Simulation summary

When monoclinic CaBe(CO3)2 (Pc, monoclinic) is calculated with DFT-r2SCAN, the computed band gap is 6.1 eV.